PET-OMat-S (machine-learned potential) gives Ta5Cr [C2/m] (-1% uniaxial strain along [001]) an energy difference ΔE with respect to the unstrained lattice of 0.696 meV/atom and a uniaxial stress (+ tensile, − compressive) of -1.274 GPa.

r2SCAN+D3(BJ) gives Sr2TeBrCl [P3m1, No. 156] a theoretical density of 4.154 g/cm^3, a ⟨dNN⟩ of 3.075 Å, an average bond length from Br to its 3 closest atoms of 3.070 Å and an average bond length from Cl to its 3 closest atoms of 2.948 Å.